Simulation summary

PBE0-D3(BJ)//ωB97X-D3(BJ) run on gas-phase dissociative electron attachment e⁻ + BMe2(O2CH) → BMe(O2CH)⁻ + CH3 (remark: not checked against measurements) finished: thermochemical threshold energy at 0 K = 2.85 eV
PBE0-D3(BJ) run on gas-phase reaction YCp3(OH2) → YCp3 + H2O (remark: not checked against measurements) finished: bond dissociation enthalpy at 298 K = 47.1 kJ/mol, reaction entropy at 298 K and 1 bar = 118 J/(mol K)